First-principles data

When the elementary step RhCl(PF3)2* → RhCl(PF3)* + PF3* over Rh(211) in the presence of 7.9 preadsorbed CH3 species per nm² (1.78 nm² cell) is calculated with harmonic transition-state theory on r2SCAN+rVV10//rev-vdW-DF2 (remark: the same calculation in rev-vdW-DF2 missed its lab check on clean surfaces' barriers; the layer rearranges into a higher form than its reference, and a lower one may exist; a pose with a barely broken bond is lower; an adsorbed state may be short-lived; the search may have missed a lower arrangement of the layer; only an estimate, as no saddle converged; the slab's lower magnetic state isn't used; may be too fast, as any rise to the separated fragments isn't counted), the log10 of the forward rate constant in s⁻¹ (200 °C) is 11.8, the log10 of the forward rate constant in s⁻¹ (300 °C) is 12.0 and the log10 of the forward rate constant in s⁻¹ (400 °C) is 12.1.
We ran harmonic transition-state theory on rev-vdW-DF2 on the reaction AlH3(N(CH3)3)* → AlH2(N(CH3)3)* + H* on Mo(110) precovered with 2.3 acac per nm² (1.75 nm² cell, acac: acetylacetonate) (remark: this method missed its lab check on clean surfaces' barriers; it may split as it lands; the layer has a lower arrangement that the search missed; may be too fast, as any rise to the separated fragments isn't counted) and found that its log10 of the forward rate constant in s⁻¹ (200 °C) is 13.0, its log10 of the forward rate constant in s⁻¹ (300 °C) is 13.1 and its log10 of the forward rate constant in s⁻¹ (400 °C) is 13.1.
We ran harmonic transition-state theory on rev-vdW-DF2 on cyclo[C(CH2CO)CHCHCHCH]* + * → cyclo[C(CH2C)CHCHCHCH]* + O* over Ir(100) (remark: this method missed its lab check on barriers) and found that its log10 of the forward rate constant in s⁻¹ (200 °C) is 4.2, its log10 of the forward rate constant in s⁻¹ (300 °C) is 5.7, its log10 of the forward rate constant in s⁻¹ (400 °C) is 6.8 and its log10 of the backward rate constant in s⁻¹ (300 °C, per site at unit coverages) is 5.6.
When the reaction Ru(Me-amd)2(CO)2* → Ru(Me-amd)2(CO)* + CO* on Ru(10-15) precovered with 5.9 Si per nm² (1.69 nm² cell, Me-amd: N,N'-dimethylacetamidinate) is calculated with harmonic transition-state theory on rev-vdW-DF2 (remark: this method missed its lab check on clean surfaces' barriers; an adsorbed state may be short-lived; no saddle, as the path falls straight to the products; may be too fast, as any rise to the separated fragments isn't counted), the log10 of the forward rate constant in s⁻¹ (200 °C) is 12.6, the log10 of the forward rate constant in s⁻¹ (300 °C) is 12.6 and the log10 of the forward rate constant in s⁻¹ (400 °C) is 12.6.
We ran harmonic transition-state theory on rev-vdW-DF2 on the reaction AlH(N(CH3)3)* → Al(N(CH3)3)* + H* on Al-terminated NiAl(100) (remark: this method missed its lab check on barriers) and found that its log10 of the forward rate constant in s⁻¹ (200 °C) is 10.3, its log10 of the forward rate constant in s⁻¹ (300 °C) is 10.9, its log10 of the forward rate constant in s⁻¹ (400 °C) is 11.2 and its log10 of the backward rate constant in s⁻¹ (300 °C, per site at unit coverages) is 7.4.
When the reaction Ru(C6H6)(chd)* → Ru(chd)* + C6H6* on Al-terminated RuAl(100) precovered with 14.9 Al per nm² (1.61 nm² cell, chd: 1,3-cyclohexadiene) is calculated with harmonic transition-state theory on rev-vdW-DF2 (remark: this method missed its lab check on clean surfaces' barriers; the barrier may be too high, as the path starts above the reactants' lowest state; the layer is metastable; DFT didn't follow the whole path; may be too fast, as any rise to the separated fragments isn't counted), the log10 of the forward rate constant in s⁻¹ (200 °C) is -4.7, the log10 of the forward rate constant in s⁻¹ (300 °C) is -1.9, the log10 of the forward rate constant in s⁻¹ (400 °C) is 0.1 and the log10 of the reaction probability per collision from the gas (300 °C) is -12.2.
When the Ti(CH2)* → Ti* + CH2* step on silicon/titanium-terminated Ti5Si3(0001) is calculated with harmonic transition-state theory on rev-vdW-DF2 (remark: this method missed its lab check on barriers; the program warned about an electronic state; the saddle has no imaginary mode on a rigid slab), the log10 of the forward rate constant in s⁻¹ (200 °C) is 12.2, the log10 of the forward rate constant in s⁻¹ (300 °C) is 12.3, the log10 of the forward rate constant in s⁻¹ (400 °C) is 12.4 and the log10 of the backward rate constant in s⁻¹ (300 °C, per site at unit coverages) is 9.6.